r²SCAN run on Sc5AsSe4 in Immm, (001) surface, ending in half a plane of ScSe over Se finished: workfunction = 2.76 eV
r²SCAN+rVV10 with HSE06 band edges run on CuHg2AlSe4 (copper mercury aluminum selenide) in I-4, no. 82, Cu-site Mg (MgCu) finished: (+/0) CTL above the VBM = 0.87 eV, (+/0) CTL below the CBM = 0.00 eV
r²SCAN+rVV10 run on LaAsOSe2 in P4/nmm finished: ΔE_hull = 62 meV atom⁻¹, E_coh = 4.84 eV atom⁻¹, ρ_calc = 5.83 g/cm³
HSE06 run on InCl (indium chloride) in Cmcm, no. 63 finished: calculated 1L band gap = 3.62 eV
HSE06 run on Heusler Ru2TiSn in Fm-3m, In on Sn's site finished: (0/−) CTL above the VBM = 0.00 eV, (0/−) CTL below the CBM = 0.67 eV
r²SCAN with HSE06 band edges run on AgCd2AlO4 (silver cadmium aluminum oxide) in I-42m, no. 121, Cd antisite on the Al site (CdAl), in equilibrium with the phases into which the crystal would decompose finished: defect formation energy with EF halfway between the VBM and CBM = 2.11 eV
r²SCAN with HSE06 band edges run on MgCN2 in P6_3/mmc, no. 194, N-site S (SN) finished: number of singly occupied orbitals in the +1 charge state = 0.00, number of singly occupied orbitals in the 0 charge state = 1, number of singly occupied orbitals in the -1 charge state = 0.00, number of singly occupied orbitals in the -2 charge state = 1, number of singly occupied orbitals in the -3 charge state = 0.00
r²SCAN+rVV10 with HSE06 band edges run on ordered Ga0.2Al0.8Sb in Imm2, no. 44, Sb antisite on the Ga site (SbGa), in the growth that favours it most finished: defect formation energy ΔHD,q (q = +2, EF = EV) = 0.36 eV, defect formation energy ΔHD,q (q = +1, EF = EV) = 0.78 eV, defect formation energy ΔHD,q (q = 0, EF = EV) = 1.62 eV, defect formation energy ΔHD,q (q = -1, EF = EV) = 3.49 eV, defect formation energy ΔHD,q (q = -2, EF = EV) = 4.67 eV